{"formula": "Cu2Ta4O11", "sg": "P21/c", "xc": "r2SCAN+U", "r2SCAN+U BTE phonon MFP at 50% thermal conductivity accumulation at 300 K [nm]": 4.5, "average lattice thermal conductivity of the isotopically pure crystal at 300 K (BTE, r2SCAN+U) [W m-1 K-1]": 1.64, "four-phonon scattering fraction for heat-carrying modes at 300 K from the Boltzmann transport equation with r2SCAN+U [%]": 20.1}